DFT results

| Formula | Space group | Theory | Result |
|---|---|---|---|
| rhombohedral La<sub>3</sub>RhO<sub>6</sub> | R-3 | r2SCAN meta-GGA | EFG V<sub>zz</sub> (La) -8.23 ×10²¹ V/m²; η of the EFG at La 0.39; La quadrupolar coupling magnitude 41.0 MHz; La NQR frequency ν<sub>NQR</sub> (highest line) 8.65 MHz |
| orthorhombic SrCuScTeS<sub>2</sub> | Cmcm | r2SCAN meta-GGA | EFG V<sub>zz</sub> (Te) 8.66 ×10²¹ V/m²; η of the EFG at Te 0.04; EFG V<sub>zz</sub> (S) 2.89 ×10²¹ V/m²; η of the EFG at S 0.81; S quadrupolar coupling magnitude 4.84 MHz; S NQR frequency ν<sub>NQR</sub> (highest line) 2.68 MHz |
| orthorhombic Nb<sub>2</sub>Ru<sub>3</sub>Al | Cmmm | r2SCAN meta-GGA | EFG V<sub>zz</sub> (Nb) -1.40 ×10²¹ V/m²; η of the EFG at Nb 0.22; Nb quadrupolar coupling magnitude 10.8 MHz; Nb NQR frequency ν<sub>NQR</sub> (highest line) 1.80 MHz; EFG V<sub>zz</sub> (Al) 0.96 ×10²¹ V/m²; η of the EFG at Al 0.02 |
| monoclinic RbCeO(AsO<sub>4</sub>) | C2/c | r2SCAN meta-GGA | EFG V<sub>zz</sub> (As) -1.05 ×10²¹ V/m²; η of the EFG at As 0.49; As quadrupolar coupling magnitude 7.86 MHz; As NQR frequency ν<sub>NQR</sub> (highest line) 4.09 MHz |
| orthorhombic Hf<sub>2</sub>NbC<sub>3</sub> | Pnma | r2SCAN meta-GGA | EFG V<sub>zz</sub> (Nb) -2.20 ×10²¹ V/m²; η of the EFG at Nb 0.87; Nb quadrupolar coupling magnitude 17.0 MHz; Nb NQR frequency ν<sub>NQR</sub> (highest line) 2.66 MHz |
| RbScGeCl6 | P312 | r2SCAN+rVV10 | EFG V<sub>zz</sub> (Cl) -6.14 ×10²¹ V/m²; η of the EFG at Cl 0.54; Cl quadrupolar coupling magnitude 12.1 MHz; Cl NQR frequency ν<sub>NQR</sub> (highest line) 6.35 MHz |
| tetragonal Ba<sub>2</sub>V<sub>2</sub>OSe<sub>2</sub>F<sub>2</sub> | I4/mmm | r2SCAN meta-GGA | EFG V<sub>zz</sub> (Ba) -2.14 ×10²¹ V/m²; η of the EFG at Ba 0.00; Ba quadrupolar coupling magnitude 12.2 MHz; Ba NQR frequency ν<sub>NQR</sub> (highest line) 6.12 MHz; EFG V<sub>zz</sub> (V) -7.28 ×10²¹ V/m²; η of the EFG at V 0.20 |
| tetragonal Ca<sub>2</sub>Pd<sub>5</sub>In | I4/mmm | r2SCAN meta-GGA | EFG V<sub>zz</sub> (Ca) -0.24 ×10²¹ V/m²; η of the EFG at Ca 0.32; Ca quadrupolar coupling magnitude 0.240 MHz; Ca NQR frequency ν<sub>NQR</sub> (highest line) 0.051 MHz; EFG V<sub>zz</sub> (In) -1.94 ×10²¹ V/m²; η of the EFG at In 0.00 |
| Na7O2(PO4) | Ibam | r2SCAN meta-GGA | EFG V<sub>zz</sub> (P) 0.93 ×10²¹ V/m²; η of the EFG at P 0.22 |
| HgIn2ThBr6 | P1, #1 | r2SCAN+rVV10 | EFG V<sub>zz</sub> (Th) 6.94 ×10²¹ V/m²; η of the EFG at Th 0.66; Th quadrupolar coupling magnitude 522 MHz; Th NQR frequency ν<sub>NQR</sub> (highest line) 146 MHz |
| Sr2CaWO6 | Fm-3m | r2SCAN meta-GGA | EFG V<sub>zz</sub> (Sr) 0.00 ×10²¹ V/m²; EFG V<sub>zz</sub> (Ca) 0.00 ×10²¹ V/m²; EFG V<sub>zz</sub> (W) 0.00 ×10²¹ V/m²; EFG V<sub>zz</sub> (O) -1.29 ×10²¹ V/m²; η of the EFG at O 0.00; O quadrupolar coupling magnitude 0.798 MHz |
| monoclinic CeYb(PO<sub>4</sub>)<sub>2</sub> | C2 | r2SCAN+U | EFG V<sub>zz</sub> (P) 1.52 ×10²¹ V/m²; η of the EFG at P 0.49 |
| Pd8SnTe2 | Cm | r2SCAN meta-GGA | EFG V<sub>zz</sub> (Sn) 8.60 ×10²¹ V/m²; η of the EFG at Sn 0.89; EFG V<sub>zz</sub> (Te) 4.04 ×10²¹ V/m²; η of the EFG at Te 0.71 |
| orthorhombic HoCoGa | Pnma | r2SCAN meta-GGA | EFG V<sub>zz</sub> (Co) 2.60 ×10²¹ V/m²; η of the EFG at Co 0.45; Co quadrupolar coupling magnitude 26.5 MHz; Co NQR frequency ν<sub>NQR</sub> (highest line) 5.55 MHz; EFG V<sub>zz</sub> (Ga) 4.96 ×10²¹ V/m²; η of the EFG at Ga 0.20 |
| trigonal BTGS | P321 | r2SCAN meta-GGA | EFG V<sub>zz</sub> (Si) -2.35 ×10²¹ V/m²; η of the EFG at Si 0.00 |
| trigonal RbPbBiBr<sub>6</sub> | P-31c | r2SCAN+rVV10 | EFG V<sub>zz</sub> (Bi) -0.122 ×10²¹ V/m²; η of the EFG at Bi 0.00; Bi quadrupolar coupling magnitude 1.25 MHz; Bi NQR frequency ν<sub>NQR</sub> (highest line) 0.208 MHz; EFG V<sub>zz</sub> (Br) 16.9 ×10²¹ V/m²; η of the EFG at Br 0.99 |
| orthorhombic Mg<sub>2</sub>CuIn | Amm2 | r2SCAN meta-GGA | EFG V<sub>zz</sub> (Cu) 1.40 ×10²¹ V/m²; η of the EFG at Cu 0.99; Cu quadrupolar coupling magnitude 7.43 MHz; Cu NQR frequency ν<sub>NQR</sub> (highest line) 4.28 MHz; EFG V<sub>zz</sub> (In) 13.7 ×10²¹ V/m²; η of the EFG at In 0.30 |
| La5MgGa4 | P4/mmm | r2SCAN meta-GGA | EFG V<sub>zz</sub> (Mg) 0.63 ×10²¹ V/m²; η of the EFG at Mg 0.00; Mg quadrupolar coupling magnitude 3.02 MHz; Mg NQR frequency ν<sub>NQR</sub> (highest line) 0.907 MHz |
| tetragonal TaWAl<sub>6</sub> | P4/mmm | r2SCAN meta-GGA | EFG V<sub>zz</sub> (Ta) -20.0 ×10²¹ V/m²; η of the EFG at Ta 0.00; Ta quadrupolar coupling magnitude 1535 MHz; Ta NQR frequency ν<sub>NQR</sub> (highest line) 329 MHz; EFG V<sub>zz</sub> (W) -27.7 ×10²¹ V/m²; η of the EFG at W 0.00 |
| monoclinic Ag<sub>2</sub>Zn<sub>5</sub>Ga<sub>5</sub> | C2/m | r2SCAN meta-GGA | EFG V<sub>zz</sub> (Ag) -2.51 ×10²¹ V/m²; η of the EFG at Ag 0.02 |
| orthorhombic NaSn(HPO<sub>4</sub>)F | Pnma | r2SCAN+rVV10 | EFG V<sub>zz</sub> (Na) -0.78 ×10²¹ V/m²; η of the EFG at Na 0.99; Na quadrupolar coupling magnitude 1.95 MHz; Na NQR frequency ν<sub>NQR</sub> (highest line) 1.12 MHz; EFG V<sub>zz</sub> (Sn) -27.6 ×10²¹ V/m²; η of the EFG at Sn 0.03 |
| hexagonal ScMgZn<sub>4</sub> | P6/mmm | r2SCAN meta-GGA | EFG V<sub>zz</sub> (Sc) -0.72 ×10²¹ V/m²; η of the EFG at Sc 0.00; Sc quadrupolar coupling magnitude 3.84 MHz; Sc NQR frequency ν<sub>NQR</sub> (highest line) 0.823 MHz; EFG V<sub>zz</sub> (Mg) -1.35 ×10²¹ V/m²; η of the EFG at Mg 0.00 |
| CaY2Co | C2/m | r2SCAN meta-GGA | EFG V<sub>zz</sub> (Ca) -1.48 ×10²¹ V/m²; η of the EFG at Ca 0.52; Ca quadrupolar coupling magnitude 1.46 MHz; Ca NQR frequency ν<sub>NQR</sub> (highest line) 0.305 MHz; EFG V<sub>zz</sub> (Co) -3.72 ×10²¹ V/m²; η of the EFG at Co 0.77 |
| cubic Sc<sub>4</sub>P<sub>3</sub> | I-43d | r2SCAN meta-GGA | EFG V<sub>zz</sub> (Sc) -0.41 ×10²¹ V/m²; η of the EFG at Sc 0.00; Sc quadrupolar coupling magnitude 2.17 MHz; Sc NQR frequency ν<sub>NQR</sub> (highest line) 0.465 MHz; EFG V<sub>zz</sub> (P) 3.05 ×10²¹ V/m²; η of the EFG at P 0.00 |
| monoclinic Sc<sub>2</sub>HfTaC<sub>4</sub> | P2/m | r2SCAN meta-GGA | EFG V<sub>zz</sub> (Hf) 2.74 ×10²¹ V/m²; η of the EFG at Hf 0.27; Hf quadrupolar coupling magnitude 223 MHz; Hf NQR frequency ν<sub>NQR</sub> (highest line) 47.5 MHz; EFG V<sub>zz</sub> (Ta) 5.23 ×10²¹ V/m²; η of the EFG at Ta 0.88 |
| C12H10MgO5S | C2/c | r2SCAN+rVV10 | EFG V<sub>zz</sub> (Mg) 0.70 ×10²¹ V/m²; η of the EFG at Mg 0.48; Mg quadrupolar coupling magnitude 3.35 MHz; Mg NQR frequency ν<sub>NQR</sub> (highest line) 0.965 MHz; EFG V<sub>zz</sub> (S) -2.71 ×10²¹ V/m²; η of the EFG at S 0.70 |
| orthorhombic C<sub>2</sub>H<sub>10</sub>CrN<sub>2</sub>O<sub>4</sub> | P2<sub>1</sub>2<sub>1</sub>2<sub>1</sub> | r2SCAN+U+rVV10 | EFG V<sub>zz</sub> (Cr) 1.54 ×10²¹ V/m²; η of the EFG at Cr 0.73; Cr quadrupolar coupling magnitude 5.57 MHz; Cr NQR frequency ν<sub>NQR</sub> (highest line) 3.02 MHz |
| monoclinic Rb<sub>3</sub>BS<sub>3</sub> | P2<sub>1</sub>/c | r2SCAN+rVV10 | EFG V<sub>zz</sub> (B) 2.31 ×10²¹ V/m²; η of the EFG at B 0.05; B quadrupolar coupling magnitude 2.27 MHz; B NQR frequency ν<sub>NQR</sub> (highest line) 1.13 MHz |
| trigonal Sr<sub>2</sub>Ca<sub>3</sub>Mg<sub>4</sub> | P-3m1 | r2SCAN meta-GGA | EFG V<sub>zz</sub> (Sr) 1.01 ×10²¹ V/m²; η of the EFG at Sr 0.00; Sr quadrupolar coupling magnitude 7.45 MHz; Sr NQR frequency ν<sub>NQR</sub> (highest line) 1.24 MHz |
| LiCuNpO4 | Imma | r2SCAN+U | EFG V<sub>zz</sub> (Li) 0.09 ×10²¹ V/m²; η of the EFG at Li 0.84; Li quadrupolar coupling magnitude 0.087 MHz; Li NQR frequency ν<sub>NQR</sub> (highest line) 0.049 MHz; EFG V<sub>zz</sub> (Cu) -8.41 ×10²¹ V/m²; η of the EFG at Cu 0.06 |
| trigonal dititanium carbide | R-3m | r2SCAN meta-GGA | EFG V<sub>zz</sub> (Ti) 0.94 ×10²¹ V/m²; η of the EFG at Ti 0.00; Ti quadrupolar coupling magnitude 5.59 MHz; Ti NQR frequency ν<sub>NQR</sub> (highest line) 1.20 MHz; EFG V<sub>zz</sub> (C) 0.69 ×10²¹ V/m²; η of the EFG at C 0.00 |
| Ba3In2Ge4 | C2/m | r2SCAN meta-GGA | EFG V<sub>zz</sub> (In) -0.87 ×10²¹ V/m²; η of the EFG at In 0.18; In quadrupolar coupling magnitude 16.3 MHz; In NQR frequency ν<sub>NQR</sub> (highest line) 2.70 MHz |